ZnSnF6 (R-3), -1.5% biaxial strain in the (0001) plane; DFT-r2SCAN; out-of-plane strain normal to (0001) 0.920 %
Al3PAs2 (P3m1), biaxial ε∥ = +0.8%, (0001) plane; DFT-r2SCAN; out-of-plane strain normal to (0001) -0.390 %
MgZn2O3 (P3m1), +3% biaxial strain in the (0001) plane; DFT-r2SCAN; out-of-plane strain normal to (0001) -2.267 %
AgAlS2 (silver aluminium sulfide) (R-3m), biaxial ε∥ = +1%, (0001) plane; DFT-r2SCAN; out-of-plane strain normal to (0001) -0.271 %